r²SCAN run on Os2Be2AlSi (C2) finished: energy of formation = -0.38 eV per atom
r²SCAN run on Pb2Sc4HfO12 (P-1) finished: energy of formation = -2.90 eV per atom
r²SCAN run on Sc2ZrNi4Si4 (Immm, orthorhombic) finished: energy of formation = -0.88 eV per atom
HSEsol run on BaGaAlSe4 (I222, orthorhombic) finished: energy of formation = -1.37 eV per atom
r2SCAN+rVV10 run on SrSnF4 (P4/nmm, tetragonal) finished: energy of formation = -3.36 eV per atom
r2SCAN+U run on MnTa2(P2O7)3 (P21/c, monoclinic) finished: energy of formation = -2.64 eV per atom
r²SCAN run on ZnAlPS (Pna21, orthorhombic) finished: energy of formation = -0.84 eV per atom
r2SCAN+U run on Sr39LaCu15HgO64 (P1, triclinic) finished: energy of formation = -2.31 eV per atom
PBEsol run on Bi4Ti3O12 (P-1, triclinic) finished: energy of formation = -2.10 eV per atom
HSE06 run on Gd2ThSiO4N2 (Cmc21, orthorhombic) finished: energy of formation = -2.83 eV per atom
r2SCAN+rVV10 run on KTaWMoSe6 (P-6, hexagonal), no spin finished: energy of formation = -0.91 eV per atom
r2SCAN+rVV10 run on SrMnGe (P4/nmm) finished: energy of formation = -0.19 eV per atom
r²SCAN run on Au2Ti7N6 (P-3m1, trigonal) finished: energy of formation = -1.63 eV per atom
r²SCAN run on K4Li3Tl2Ga3F18 (P-3m1) finished: energy of formation = -2.95 eV per atom
HSEsol run on Mg27Cd8SnTe36 (P-4m2, tetragonal) finished: energy of formation = -0.87 eV per atom
HSE06 run on Na2Ti3O7 (P21/m, monoclinic) finished: energy of formation = -2.89 eV per atom [measured: formation enthalpy -850 kcal/mol (298 K)]
r²SCAN run on NaSr4SnSe2S2 (P2/c) finished: energy of formation = -1.95 eV per atom
r²SCAN run on BiW2O6 (C2/c, monoclinic) finished: energy of formation = -1.93 eV per atom
r²SCAN run on Na2WO4 (Fd-3m, cubic) finished: energy of formation = -2.34 eV per atom [measured: formation enthalpy -369 kcal/mol (298 K)]
r2SCAN+rVV10 run on AgTa3V2O13 (R-3c, rhombohedral) finished: energy of formation = -2.65 eV per atom
r²SCAN run on Cu15Sb4BTe20 (I-4, tetragonal) finished: energy of formation = -0.05 eV per atom
r2SCAN+rVV10 run on Tl3In3SiS8 (Cc, monoclinic) finished: energy of formation = -0.68 eV per atom
r²SCAN run on Ni2CuH3 (I4/mmm, tetragonal) finished: energy of formation = 0.05 eV per atom
PBEsol run on Cr2Al3SiC (Fd-3m, cubic) finished: energy of formation = 0.26 eV per atom
r2SCAN+U run on Ag3BiRu2(SO4)6 (C2, monoclinic) finished: energy of formation = -1.29 eV per atom
r²SCAN run on BeTa2Sb2O9 (C2/c, monoclinic) finished: energy of formation = -2.45 eV per atom
r2SCAN+rVV10 run on GeSi2 (C2221) finished: energy of formation = 0.08 eV per atom
r²SCAN run on W4SeS7 (P63mc, hexagonal) finished: energy of formation = -0.87 eV per atom
r²SCAN run on HfZr2WC4 (R-3m, rhombohedral) finished: energy of formation = -0.75 eV per atom
HSE06 run on Sb2O5 (P21/c, monoclinic) finished: energy of formation = -1.25 eV per atom [measured: Sb2O5 (C2/c): formation enthalpy -229.6 kcal/mol (calorimetry)]
r2SCAN+rVV10 run on MgZnSn2Sb4 (I-42m, tetragonal) finished: energy of formation = -0.12 eV per atom
r2SCAN+U run on TaWO5 (C2/c) finished: energy of formation = -2.63 eV per atom